[r²SCAN] ordered Mg₀.₇₅Zn₀.₂₅La (space group P4/mmm, No. 123): density of states N(E) averaged over approximately E_F ± 0.4 eV = 0.958 states/eV per atom
[r²SCAN+rVV10] Cu₆MnO₈ (space group I4/mmm, No. 139), aluminum dopant on a copper site (Al_{Cu}), 1 in every 12 substituted: density of states N(E) averaged over approximately E_F ± 0.4 eV = 0.219 states/eV per atom
[HSE06] ordered Hf₀.₅Ti₀.₅Al (space group P4/mmm, No. 123), sodium dopant on a hafnium site (Na_{Hf}), 1 in every 8 substituted: density of states N(E) averaged over approximately E_F ± 0.4 eV = 0.564 states/eV per atom
[r²SCAN] YAg₇Al₅ (space group C2, No. 5), gallium dopant on an aluminum site (Ga_{Al}) (next to 6 Ag and 4 Al), 1 in every 10 substituted: density of states N(E) averaged over approximately E_F ± 0.4 eV = 0.274 states/eV per atom
[PBEsol] PtAu (space group P4/nmm, No. 129), neutral platinum vacancy (V_{Pt}), supercell size: 36 atoms: density of states N(E) averaged over approximately E_F ± 0.4 eV = 0.852 states/eV per atom
[PBEsol] ordered Hf₀.₅Zr₀.₅ (space group P6̄m2, No. 187), neutral zirconium-on-hafnium antisite defect (Zr_{Hf}), biaxial ε_∥ = +3% on (0001), 36 atoms/cell: density of states N(E) averaged over approximately E_F ± 0.4 eV = 1.038 states/eV per atom
[HSE06] IrPt₂Al₃ (space group I4/mmm, No. 139), neutral aluminum vacancy (V_{Al}) (next to 4 Al, 4 Ir and 4 Pt), supercell size: 24 atoms (remark: doubtful): density of states N(E) averaged over approximately E_F ± 0.4 eV = 0.185 states/eV per atom
[PBEsol] Hf₃Ti₂TaN₆ (space group C2/m, No. 12): density of states N(E) averaged over approximately E_F ± 0.4 eV = 0.378 states/eV per atom, Hill-averaged shear modulus G_H = 178.9 GPa, VRH-averaged elastic modulus E = 446.1 GPa, ν_VRH = 0.247, speed of sound (longitudinal, polycrystalline) = 6.736 km s⁻¹, v_t (polycrystal) = 3.905 km s⁻¹
[r²SCAN] Ge₂Si₅C (space group Amm2, No. 38), oxygen dopant on a carbon site (O_{C}), 1 in every 4 substituted: density of states N(E) averaged over approximately E_F ± 0.4 eV = 0.149 states/eV per atom
[r²SCAN] InSb₂AlAs₄ (space group I4̄, No. 82): density of states N(E) averaged over approximately E_F ± 0.4 eV = 0.391 states/eV per atom
[r²SCAN] YPd₃AuB (space group P3̄1m, No. 162), neutral palladium-on-yttrium antisite defect (Pd_{Y}) (18-fold site), supercell size: 36 atoms: density of states N(E) averaged over approximately E_F ± 0.4 eV = 0.330 states/eV per atom
[r²SCAN+rVV10] CaCu₂O₃ (space group Pmmn, No. 59), cobalt dopant on a calcium site (Co_{Ca}), 1 in every 8 substituted: density of states N(E) averaged over approximately E_F ± 0.4 eV = 0.184 states/eV per atom, DOS spin polarization near E_F = -10.13 %, maximum local spin moment = 2.579 μB
[r²SCAN+D4] La₄Cu₂O (space group I4/mmm, No. 139), sulfur dopant on an oxygen site (S_{O}), 1 in every 5 substituted: density of states N(E) averaged over approximately E_F ± 0.4 eV = 0.798 states/eV per atom
[HSE12] LaRh₂NiGa₄ (space group R3̄m, No. 166): density of states N(E) averaged over approximately E_F ± 0.4 eV = 0.336 states/eV per atom
[r²SCAN] A15 Mo3Al (space group Pm-3n), Pd substituting for Al, 1 in 8: density of states N(E) averaged over approximately E_F ± 0.4 eV = 0.484 states/eV per atom
[PBEsol] Y₂NbIr₃ (space group P6₃/mmc, No. 194), hafnium dopant on a niobium site (Hf_{Nb}), 1 in every 6 substituted: density of states N(E) averaged over approximately E_F ± 0.4 eV = 0.658 states/eV per atom
[LDA] SnTe₂ (space group I4/mmm, No. 139): density of states N(E) averaged over approximately E_F ± 0.4 eV = 0.602 states/eV per atom
[PBEsol] Ba₃Ru₂O₇ (space group I4/mmm, No. 139), chlorine dopant on an oxygen site (Cl_{O}) (site 2 of 3), x_Cl = 14.3%: density of states N(E) averaged over approximately E_F ± 0.4 eV = 0.625 states/eV per atom, DOS spin polarization near E_F = -4.45 %, total magnetization of the cell = 1.225 μB, maximum local spin moment = 0.480 μB
[HSE12s] Nb₃N₂ (space group R3̄c, No. 167), neutral niobium vacancy (V_{Nb}), supercell size: 40 atoms: density of states N(E) averaged over approximately E_F ± 0.4 eV = 0.303 states/eV per atom
[r²SCAN+SOC] La₂Cu₃Al (space group P6₃/mmc, No. 194): density of states N(E) averaged over approximately E_F ± 0.4 eV = 0.467 states/eV per atom
[HISS] HfAu₄Hg (space group C2/m, No. 12): density of states N(E) averaged over approximately E_F ± 0.4 eV = 0.263 states/eV per atom
[HSE06] LaZnSi (space group P6₃/mmc, No. 194), neutral lanthanum vacancy (V_{La}), supercell size: 24 atoms: density of states N(E) averaged over approximately E_F ± 0.4 eV = 0.436 states/eV per atom
[rVV10] Nb₂Pt₃S₈Se₂ (space group P3̄m1, No. 164), neutral sulfur-on-niobium antisite defect (S_{Nb}), supercell size: 45 atoms (remark: doubtful: the cells may differ in a second way, such as a distortion that only some of them made, so their differences needn't come from the stated change): density of states N(E) averaged over approximately E_F ± 0.4 eV = 0.272 states/eV per atom
[r²SCAN] WTiSiC₃ (space group P3m1, No. 156), germanium dopant on a carbon site (Ge_{C}) (next to 1 Ti and 3 W), 1 in every 12 substituted: density of states N(E) averaged over approximately E_F ± 0.4 eV = 0.313 states/eV per atom
[HISS] Nb₃Ru₅B₂ (space group P4/mbm, No. 127), neutral niobium-on-ruthenium antisite defect (Nb_{Ru}) (4-fold site), supercell size: 40 atoms: density of states N(E) averaged over approximately E_F ± 0.4 eV = 0.226 states/eV per atom
[PBEsol] Sr₂Ni₄SnAs₃ (space group P4̄m2, No. 115), bismuth dopant on a tin site (Bi_{Sn}), 1 in every 4 substituted: density of states N(E) averaged over approximately E_F ± 0.4 eV = 0.627 states/eV per atom
[PBEsol] MnAu12Cu3 (space group P4/mmm), neutral Au-on-Cu antisite (site 2 of 2), 32-atom cell (remark: doubtful): density of states N(E) averaged over approximately E_F ± 0.4 eV = 0.365 states/eV per atom
[PBEsol] Mo₂Si (space group I4/mcm, No. 140), neutral silicon vacancy (V_{Si}), supercell size: 24 atoms: density of states N(E) averaged over approximately E_F ± 0.4 eV = 0.760 states/eV per atom
[r²SCAN] alpha-Co (space group P6₃/mmc, No. 194), substitutional tantalum atom (Ta_{Co}), 1 in every 36 substituted: density of states N(E) averaged over approximately E_F ± 0.4 eV = 0.824 states/eV per atom, DOS spin polarization near E_F = -65.99 %, total magnetization of the cell = 57.19 μB, maximum local spin moment = 1.798 μB
[HSE12s] Ba2GaBi5 (space group I4mm), neutral Ba vacancy, 32-atom cell: density of states N(E) averaged over approximately E_F ± 0.4 eV = 0.456 states/eV per atom
[r²SCAN] PtNi₂Cu₃Al₆ (space group P4mm, No. 99), cobalt dopant on a nickel site (Co_{Ni}) (site 1 of 2), 1 in every 8 substituted: density of states N(E) averaged over approximately E_F ± 0.4 eV = 0.265 states/eV per atom
[r²SCAN] Mg₃RuO₆ (space group R3̄, No. 148), iron dopant on a ruthenium site (Fe_{Ru}) (site 2 of 2), 1 in every 4 substituted: density of states N(E) averaged over approximately E_F ± 0.4 eV = 0.284 states/eV per atom, DOS spin polarization near E_F = 79.29 %, total magnetization of the cell = 8 μB, maximum local spin moment = 2.600 μB